Calculated properties

IrAl in Pm-3m, vacancy-mediated Ti diffusion, substituting for Ir, as a complex with a vacant Ir site
functional: RPBE on r2SCAN geometries
remark: the same calculation in r2SCAN missed its lab check; an upper bound
extrinsic diffusion activation energy (fixed vacancy concentration): 4.36 eV

Ta2N in P-31m, vacancy-mediated Y diffusion, substituting for Ta, as a complex with a vacant Ta site
functional: RPBE on r2SCAN geometries
remark: the same calculation in r2SCAN missed its lab check
extrinsic diffusion activation energy (fixed vacancy concentration): 3.41 eV

HfC in Fm-3m, vacancy-mediated Ag diffusion, substituting for Hf, as a complex with a vacant Hf site
functional: DFT-r2SCAN
remark: this method missed its lab check; an upper bound; a lower path may be missing
extrinsic diffusion activation energy (fixed vacancy concentration): 3.31 eV

RuSi in Pm-3m, vacancy-mediated Na diffusion, substituting for Si, as a complex with a vacant Si site
functional: optB86b-vdW on r2SCAN geometries
remark: the same calculation in r2SCAN missed its lab check; may not be converged with the cell's size
extrinsic diffusion activation energy (fixed vacancy concentration): 2.50 eV

ZrSi2 in Cmcm, vacancy-mediated W diffusion, replacing Zr, paired with a vacancy on the Zr sublattice, axis lengths c < a < b
functional: optB86b-vdW on r2SCAN geometries
remark: the same calculation in r2SCAN missed its lab check; an upper bound
extrinsic diffusion activation energy (fixed vacancy concentration): 4.33 eV

OsAl in Pm-3m, Sb migration by the vacancy mechanism, on Os's site, paired with a vacancy of Os
functional: RPBE on r2SCAN geometries
remark: the same calculation in r2SCAN missed its lab check; an upper bound
extrinsic diffusion activation energy (fixed vacancy concentration): 2.68 eV

NiAl in Pm-3m, vacancy-mediated In diffusion, starting from In_Ni + V_Ni, lowest-energy pair with In moved to the Al site
functional: optB86b-vdW on r2SCAN geometries
remark: the same calculation in r2SCAN missed its lab check; an upper bound
extrinsic diffusion activation energy (fixed vacancy concentration): 2.13 eV

MoC in P-6m2, vacancy-mediated K diffusion, substituting for Mo, as a complex with a vacant Mo site
functional: RPBE on r2SCAN geometries
remark: the same calculation in r2SCAN missed its lab check
extrinsic diffusion activation energy (fixed vacancy concentration): 1.31 eV

ZrN in Fm-3m, vacancy-mediated Rh diffusion, substituting for N, as a complex with a vacant N site
functional: optB86b-vdW on r2SCAN geometries
remark: the same calculation in r2SCAN missed its lab check
extrinsic diffusion activation energy (fixed vacancy concentration): 3.30 eV

PtAl2 in Fm-3m, Ta migration by the vacancy mechanism, on Al's site, paired with a vacancy of Al
functional: optB86b-vdW on r2SCAN geometries
remark: the same calculation in r2SCAN missed its lab check
extrinsic diffusion activation energy (fixed vacancy concentration): 1.21 eV

Mo2C in Pbcn, vacancy-mediated Bi diffusion, replacing molybdenum, paired with a molybdenum vacancy, with a < c < b
functional: PBEsol on r2SCAN geometries
remark: the same calculation in r2SCAN missed its lab check
extrinsic diffusion activation energy (fixed vacancy concentration): 2.12 eV

Ru2Al3 in I4/mmm, vacancy-mediated Na diffusion, substituting for Al, as a complex with a vacant Al site
functional: DFT-r2SCAN
remark: this method missed its lab check; an upper bound
extrinsic diffusion activation energy (fixed vacancy concentration): 1.05 eV

TaC in Fm-3m, vacancy-mediated Sc diffusion, substituting for Ta, as a complex with a vacant Ta site
functional: optB86b-vdW on r2SCAN geometries
remark: the same calculation in r2SCAN missed its lab check; a saddle isn't fully relaxed
extrinsic diffusion activation energy (fixed vacancy concentration): 5.79 eV

Pd2Si in P-62m, Ca migration by the vacancy mechanism, on Pd's site, paired with a vacancy of Pd
functional: optB86b-vdW on r2SCAN geometries
remark: the same calculation in r2SCAN missed its lab check
extrinsic diffusion activation energy (fixed vacancy concentration): 0.95 eV

Mo3Al in Pm-3n, Re migration by the vacancy mechanism, on Mo's site, paired with a vacancy of Mo
functional: optB86b-vdW on r2SCAN geometries
remark: the same calculation in r2SCAN missed its lab check; an upper bound
extrinsic diffusion activation energy (fixed vacancy concentration): 3.24 eV